When an Er-on-Al substitution in aluminum antimonide is calculated with r²SCAN+rVV10, the minimum Er–Sb interatomic distance in charge state 0 is 2.87 Å and the Er dopant offset from the lattice site at q = 0 is 0.26 Å.

When an Er-on-Ga substitution in AlGaSb₂ (P4̄m2, tetragonal) (alloy with ordered site occupancies) is calculated with DD-RSH-CAM, the minimum Er–Sb interatomic distance in charge state 0 is 2.92 Å and the Er dopant offset from the lattice site at q = 0 is 0.06 Å.